DFT results

With rSCAN, we obtain for Li4GeS3O [Cmc21] (remark: doubtful: it includes the strain energy of another functional's geometry) an energy of mixing from Li4GeO4 and Li4GeS4 in the Cmcm structure of 61.92 meV/atom.